First-principles data

YGa3 (P63/mmc) / DFT-r2SCAN / relative mass increase Δm/m_0 for the first Mg uptake step 1.6 %
SnSbTe₃ (P2₁/m) / DFT-r2SCAN / relative mass increase Δm/m_0 for the first Mg uptake step 1.0 %
LaTc₂Ge₂ (lanthanum technetium germanide) (I4/mmm) / DFT-r2SCAN / relative mass increase Δm/m_0 for the first Mg uptake step 5.7 %
La₉In₃O₂ (lanthanum indium oxide) (P-3m1) / DFT-r2SCAN / relative mass increase Δm/m_0 for the first Mg uptake step 7.5 %